Task: estimate the r²SCAN result for Hf3NbMn8 (P3m1) (no spin).
Answer: formation enthalpy 0.1 eV per atom